Simulation summary

## crystalline OsW on amorphous Al2O3 with 4.5 O/nm² between them
r2SCAN with HSE06 band edges results
remark: a learned potential made the glass; doubtful
hole barrier: 3.684 eV

## largely disordered HfPd on amorphous HfO2
r2SCAN with HSE06 band edges results
remark: a learned potential made the glass; doubtful
hole barrier: 4.27 eV

## crystalline NbWC2 on amorphous Al2O3 with 2 O/nm² between them
r2SCAN with HSE06 band edges results
remark: a learned potential made the glass; doubtful
hole barrier: 3.299 eV

## Co3Pt gate on a-SiO2
r2SCAN with HSE06 band edges results
remark: a learned potential made the glass; doubtful
hole barrier: 4.731 eV

## a-Ge0.7Hf0.3O2/GaN
r2SCAN with hybrid band edges results
remark: a learned potential made the glass
hole barrier: 1.935 eV

## 1L BiOCl contacted by Mo (111)
r2SCAN+rVV10 with HSE06 band edges results
remark: the sheet didn't stay whole; this method failed a lab check: a barrier's change between two contacts, against spectra
hole barrier: 4.119 eV

## crystalline W3Mo on amorphous Al2O3 with 2 O/nm² between them
r2SCAN with HSE06 band edges results
remark: a learned potential made the glass; doubtful
hole barrier: 3.824 eV

## crystalline Ni3W gate on a-ZrO2, with 7 O/nm² at the interface
r2SCAN with HSE06 band edges results
remark: a learned potential made the glass; doubtful
hole barrier: 3.107 eV